Crystal & Space group & Method & Result \\
\hline
Ni6AuAg3In2 & P3m1 & rev-vdW-DF2 & density of states within about 0.4 eV of the Fermi level 1.106 states/eV per atom \\
rhombohedral Co$_{2}$Pd$_{3}$Ni$_{2}$ & R3m & DFT-r2SCAN & density of states within about 0.4 eV of the Fermi level 1.039 states/eV per atom; spin polarisation near the Fermi level -70.85 %; largest spin moment on one atom 2.127 μB \\